Simulation summary

Task: estimate the ωB97M-V//ωB97X-D3(BJ) result for gaseous SiHF2I (name: difluoroiodosilane).
Answer: vertical IP 10.36 eV and adiabatic IP 9.94 eV